crystal, symmetry, method, enthalpy of formation [eV per atom], measured
CoB2, "Pnma, orthorhombic", DFT-r2SCAN, -0.04, -
Mg3Au5, "Cmmm, orthorhombic", DFT-r2SCAN, -0.50, -
ScHS, "P6_3/mmc, hexagonal", HSEsol, -1.57, -
Cs2NaYI6, "Fm-3m, cubic", r2SCAN+rVV10, -1.68, -
ThVS3, "Pnma, orthorhombic", DFT-r2SCAN, -1.92, -
K2S2O7, "C2, monoclinic", DFT-PBE, -1.63, "K2S2O7 (C2/c): formation enthalpy -1986.6 kJ/mol, or -1.8718 eV/atom (298 K)"
PtGeTe, "Pca2_1, orthorhombic", DFT-r2SCAN, -0.49, -
AlVO4, "P-1, triclinic", DFT-PBEsol, -2.67, -